First-principles data

non-crystalline TiO2 with 4.1 surface OH groups per square nanometer, reaction C4H9S* + H2O → BuSH + OH* at a full inhibitor layer of butanethiol (bound by BuSH + OH* → C4H9S* + H2O; 2.7 per nm²), 1.46 nm² cell; r²SCAN+rVV10 (remark: one patch of a glass that a learned potential made); length of the new O-Ti bond in the product 1.81 Å